crystal & symmetry & system & theory & plasma frequency of the conduction electrons [eV] \\
\hline
BaLuYSn$_{2}$Se & Pmmn, #59 & wavelength: 633, thickness: 10 & r²SCAN+rVV10, from the optical spectrum & 2.60 \\